Calculated properties

Crystal  Symmetry  Case  measured  Method  Result
monoclinic Bi2Se3O10  C2/c  Se-site Sb (SbSe) (3-fold site), 1 in 6  -  TASK  total magnetic moment per cell 0.998 Bohr magnetons; maximum spin magnetic moment on a single atom 0.343 Bohr magnetons
trigonal NiCo2Mo3Si3  P3m1  -  -  PBEsol  lowest optical phonon frequency at Γ (imaginary shown as negative) 61.17 cm-1
orthorhombic Mg2GeO4  Pbam  -  Mg2GeO4 (olivine structure, Pnma): longitudinal speed of sound 7.4 km/s (polycrystal, bulk density 3.97 g/cm3), transverse speed of sound 4.4 km/s (polycrystal, bulk density 4.028 g/cm3); Mg2GeO4 (spinel, Fd-3m): shear modulus 110 GPa (single crystal, 298 K)  MACE-MPA-0+D3(BJ) (machine-learned potential)  Voigt–Reuss–Hill shear modulus 97.27 GPa; Young's modulus E in the Hill approximation 231.5 GPa; Poisson's ratio νH in the Hill approximation 0.190; longitudinal sound velocity vl (polycrystalline) 7.551 km s⁻¹; aggregate shear-wave velocity VS 4.671 km s⁻¹; Debye temperature from elastic constants 715.3 K
Y4InSnC2  P-6m2  (11-20) surface, 5.4 Å film  -  PBEsol  DOS near EF (about ±0.2 eV) 0.468 states/eV per atom